Calculated properties

| formula | system | theory | remark | result |
|---|---|---|---|---|
| aqueous cleavage of the Si-O bond of SiF2-O in the ring SiF2O(SiH2O) (a cluster model of strained SiO2) by acid hydrolysis with H3O⁺ | plus 3 explicit H2O, etchant conc. 1 M, proceeding associatively | LC-ωPBE-D3(BJ)/SMD//B3LYP-D4 | this method missed its lab check; no saddle was found, so a constrained structure stands in for it; probably too high, as the hydronium must stay beside the bond | relative Gibbs energy of TS1 (Si-O formation, 25 °C, separated reactants taken as zero) 38.4 kJ mol⁻¹ |
| gaseous SiMe2(NiPr2) | name: (diisopropylamido)dimethylsilicon | PBE0-D3(BJ)//ωB97X-D3(BJ) | not checked against measurements | vertical IP 6.20 eV; adiabatic ionisation energy 5.25 eV; electron affinity at the fixed neutral geometry 0.02 eV; AEA 0.82 eV; vertical detachment energy (VDE) of the anion 1.45 eV |